Simulation summary

Ge3Sb3Sc10 [P-62m] | r²SCAN | ⟨ε2^inter⟩ (800–2500 nm) 21
CuGe3Y3 [C2/m] | r²SCAN | ⟨ε2^inter⟩ (800–2500 nm) 30
Ga8Ni3Zr3 [C2/m] | r²SCAN | ⟨ε2^inter⟩ (800–2500 nm) 39
Mg4SnBi [C2/m] | r²SCAN | ⟨ε2^inter⟩ (800–2500 nm) 7.0
AgLaSb2 [P4/nmm] | r2SCAN+rVV10 | ⟨ε2^inter⟩ (800–2500 nm) 13
ScZrZn2 [P4/mmm] | r²SCAN | ⟨ε2^inter⟩ (800–2500 nm) 21
MgMoSn4 [I4/mcm] | r²SCAN | ⟨ε2^inter⟩ (800–2500 nm) 20
InNbTiZn [Pmmm] | r²SCAN | ⟨ε2^inter⟩ (800–2500 nm) 33
CoGaMg2Sr [P4/mmm] | r²SCAN | ⟨ε2^inter⟩ (800–2500 nm) 17
AlFe2Y [Pmma] | r²SCAN | ⟨ε2^inter⟩ (800–2500 nm) 38
Ni2NbSb [P63/mmc] | r²SCAN | ⟨ε2^inter⟩ (800–2500 nm) 30
SrRuO3 [P63/mmc] | r²SCAN | ⟨ε2^inter⟩ (800–2500 nm) 9.5
Fe5VZr4 [P4/mmm] | r²SCAN | ⟨ε2^inter⟩ (800–2500 nm) 45
BaCuGe3Sr [Fmmm] | r²SCAN | ⟨ε2^inter⟩ (800–2500 nm) 15
MgRuSn4 [I4/mcm] | r²SCAN | ⟨ε2^inter⟩ (800–2500 nm) 26
Mg2Pt5B [I4mm] | r²SCAN | ⟨ε2^inter⟩ (800–2500 nm) 34
IrSr2 [C2/m] | r²SCAN | ⟨ε2^inter⟩ (800–2500 nm) 19
Ir2LaTaZr [I-4m2] | r²SCAN | ⟨ε2^inter⟩ (800–2500 nm) 25
Ga2PPd6 [P-62m] | r²SCAN | ⟨ε2^inter⟩ (800–2500 nm) 25
Ir2LaSn2 [I4/mmm] | r²SCAN | ⟨ε2^inter⟩ (800–2500 nm) 24
Pd6RhZn5 [Cmmm] | r²SCAN | ⟨ε2^inter⟩ (800–2500 nm) 48
TiMn2Al5 [I4/mmm] | r²SCAN | ⟨ε2^inter⟩ (800–2500 nm) 34
Te2Tm [P4/nmm] | r2SCAN+rVV10 | ⟨ε2^inter⟩ (800–2500 nm) 1.9
BaMn2Ga9 [P6/mmm] | r²SCAN | ⟨ε2^inter⟩ (800–2500 nm) 42
Cu4Ge2Sc3Si2 [Immm] | r²SCAN | ⟨ε2^inter⟩ (800–2500 nm) 20
AuPdSe2 [R-3m] | r²SCAN | ⟨ε2^inter⟩ (800–2500 nm) 10
TiVNi [P4/nmm] | r²SCAN | ⟨ε2^inter⟩ (800–2500 nm) 45
B4Ir3Rh2Y2 [Fmmm] | r²SCAN | ⟨ε2^inter⟩ (800–2500 nm) 21
AgBiZr6 [Fmmm] | r²SCAN | ⟨ε2^inter⟩ (800–2500 nm) 39
Ge3NiTb [Cmmm] | r²SCAN | ⟨ε2^inter⟩ (800–2500 nm) 25
Hf4InPd15 [P4/mmm] | r²SCAN | ⟨ε2^inter⟩ (800–2500 nm) 16
AlO8Pt3 [R-3m] | r2SCAN+rVV10 | ⟨ε2^inter⟩ (800–2500 nm) 3.2